Simulation summary

r2SCAN+rVV10 predicts that C<sub>18</sub>H<sub>16</sub>N<sub>14</sub>O<sub>2</sub>Zn (P-1) (remark: without LO-TO splitting) has a highest zone-center phonon frequency of 3357 cm⁻¹.
r²SCAN gives lacunar spinel GaNb<sub>4</sub>Se<sub>8</sub> (remark: has imaginary modes; without LO-TO splitting) a highest zone-center phonon frequency of 293 cm⁻¹.
r2SCAN+U predicts that Bi3Mn2Sb3O14 (R-3m) (remark: has imaginary modes; without LO-TO splitting) has a highest zone-center phonon frequency of 775 cm⁻¹.
PBEsol+U predicts that bilayer ruthenate Ca<sub>3</sub>Ru<sub>2</sub>O<sub>7</sub> (remark: without LO-TO splitting) has a highest zone-center phonon frequency of 693 cm⁻¹.
r2SCAN+U predicts that MnGa2F6 (C2/c) (remark: without LO-TO splitting) has a highest zone-center phonon frequency of 623 cm⁻¹.
r²SCAN gives double perovskite Sr<sub>2</sub>InOsO<sub>6</sub> (remark: without LO-TO splitting) a highest zone-center phonon frequency of 777 cm⁻¹.
r2SCAN+U predicts that BaMnF5 (P212121) (remark: without LO-TO splitting) has a highest zone-center phonon frequency of 642 cm⁻¹.
r2SCAN+rVV10 predicts that Ba<sub>5</sub>P<sub>5</sub>I<sub>3</sub> (C2/m) (remark: without LO-TO splitting) has a highest zone-center phonon frequency of 491 cm⁻¹.
r²SCAN predicts that half-Heusler VRuSb (F-43m) (remark: without LO-TO splitting) has a highest zone-center phonon frequency of 239 cm⁻¹.
r²SCAN gives the silver manganese selenide Ag<sub>4</sub>MnSe<sub>4</sub> (I-42m) (remark: has imaginary modes; without LO-TO splitting) a highest zone-center phonon frequency of 286 cm⁻¹.
r²SCAN gives CeNF (P4/nmm) (remark: without LO-TO splitting) a highest zone-center phonon frequency of 573 cm⁻¹.
r²SCAN predicts that Na<sub>3</sub>Gd(CO<sub>3</sub>)<sub>3</sub> (Ama2) (remark: without LO-TO splitting) has a highest zone-center phonon frequency of 1579 cm⁻¹.